| Compound | Symmetry | Theory | Result |
|---|---|---|---|
| MnAl2I4Br4 | No. 12 | r2SCAN+U+rVV10 | heat of formation -1.01 eV atom⁻¹ |
| Sc2AuAl2 | No. 127 | r²SCAN | volume per atom 19.2 Å3/atom |
| Ca2SiS8O28 | P21/c | r²SCAN | heat of formation -1.71 eV atom⁻¹ |
| Mn3Ru4Al | No. 47 | r²SCAN | single-crystal elastic constant C44 61.3 GPa; single-crystal elastic constant C55 158 GPa; single-crystal elastic constant C66 164 GPa |
| chalcopyrite lithium indium ditelluride | - | r2SCAN+rVV10 shifted to the HSE06 gap | computed onset energy in excess of the band gap Eg 0.08 eV; absorption threshold for vertical transitions at α = 10 μm⁻¹ 2.85 eV; direct absorption coefficient at 589 nm 0.00 per μm; photovoltaic efficiency limit of a 0.5 μm film from direct optical transitions 14.5 % |
| KAgBiCl5 | No. 15 | r2SCAN+rVV10 | convex hull distance ΔE_hull 54 meV/atom; cohesion energy 2.99 eV atom⁻¹; mass density 3.75 g/cm³; formation energy with SOC -1.284 eV atom⁻¹ |
| KNaReH9 | No. 62 | r²SCAN | computed aV (lowest direct gap) 1.16 eV; bulk modulus under hydrostatic loading 23.5 GPa |
| AgInBi | Immm | r2SCAN+rVV10 | heat of formation 0.06 eV atom⁻¹ |
| C7H5ClO3 | P21/c | HSE | computed direct gap Eg^dir 3.68 eV; computed electronic band gap Eg with SOC included 3.61 eV |
| UNH | No. 166 | r²SCAN | maximum ρλ over the transport axes 52.3 ×10⁻¹⁶ Ω m²; current spin polarisation P 100 % |
| ScNiAs | No. 216 | r2SCAN + SOC | spin-orbit split-off energy 0.084 eV; spin splitting ΔEVB 0.00 meV; conduction-band spin splitting 0.00 meV; linear spin-splitting coefficient of the conduction band 0.06 eV Å |
| CsGaS2-mC16 | C2/c | r2SCAN + SOC | spin splitting ΔEVB 0.00 meV; linear spin-splitting coefficient for holes 0.00 eV Å; conduction-band spin splitting 0.00 meV; linear spin-splitting coefficient of the conduction band 0.00 eV Å |
| K3Cr3TaSe8 | R-3m | r2SCAN+rVV10 | saturation magnetisation μ_0M_s 0.32 T; spin polarization ratio at the Fermi level 100 % |
| Rb3In(OH)6 | No. 167 | r2SCAN shifted to the HSE06 gap | absorption threshold for vertical transitions at α = 1 μm⁻¹ 5.17 eV; computed onset energy in excess of the band gap Eg 0.30 eV; absorption threshold for vertical transitions at α = 10 μm⁻¹ 6.01 eV; direct absorption coefficient at 589 nm 0.00 per μm; photovoltaic efficiency limit of a 0.5 μm film from direct optical transitions 0.0 % |
| Heusler CuAuZn2 | Fm-3m | r²SCAN | occupation n_3d per Cu atom 9.8; barycentre of the filled part of the Cu 3d band referenced to the Fermi energy -3.17 eV; occupation n_5d per Au atom 9.8; barycentre of the filled part of the Au 5d band referenced to the Fermi energy -5.51 eV; occupation n_3d per Zn atom 10; barycentre of the filled part of the Zn 3d band referenced to the Fermi energy -7.86 eV |
| CaY3Mn4O12 | No. 6 | r2SCAN+U | Ca 3d partial density of states at the Fermi level per eV per Ca atom 0.005; Y 4d partial density of states at the Fermi level per eV per Y atom 0.008; Mn 3d partial density of states at the Fermi level per eV per Mn atom 0.18; O 2p partial density of states at the Fermi level per eV per O atom 0.049 |
| Sc4AsSe2S | No. 10 | r²SCAN | heat of formation -1.86 eV atom⁻¹ |
| RbKHfO3 | C2/c | r²SCAN | computed energy band gap 3.98 eV |
| Li2VF5·H2O | P-1 | HSE | computed direct gap Eg^dir 3.71 eV |
| Cs2KAu3As2 | No. 166 | r2SCAN+rVV10 shifted to the HSE06 gap | refractive index in the long-wavelength limit 2.74; high-frequency dielectric constant ε∞ 7.50; refractive index at a wavelength of 589 nm 3.41; birefringence Δn at long wavelengths 0.132; birefringence at 589 nm 0.371; absorption threshold for vertical transitions at α = 1 μm⁻¹ 2.22 eV |
| Fe6CoSi | No. 123 | r2SCAN + SOC | magnetic anisotropy energy density 0.24 MJ/m³; magneto-crystalline anisotropy energy E_MCA 0.020 meV per magnetic atom; anisotropy field 0.28 T; hardness parameter κ 0.25; upper bound on (BH)_max 423 kJ/m³; spin magnetization μ₀M 2.17 T |
| Nb2IrGa | No. 47 | r²SCAN | shear modulus of elasticity 89.0 GPa; elastic modulus 234 GPa; Poisson ratio (ν) 0.32; mass density 11.6 g/cm³; bulk modulus under hydrostatic loading 212 GPa; universal anisotropic index 2.0 |
| Ca2Zr2BiSb | No. 99 | r2SCAN+rVV10 | occupation n_4d per Zr atom 3.3; barycentre of the filled part of the Zr 4d band referenced to the Fermi energy -1.25 eV; occupation n_6s per Bi atom 1.7; barycentre of the filled part of the Bi 6s band referenced to the Fermi energy -11.30 eV; occupation n_6p per Bi atom 4.4; barycentre of the filled part of the Bi 6p band referenced to the Fermi energy -2.85 eV |
| SrRhCuZn | No. 160 | r²SCAN | R(450 nm) 49 %; R(550 nm) 52 %; R(633 nm) 52 %; R(650 nm) 52 % |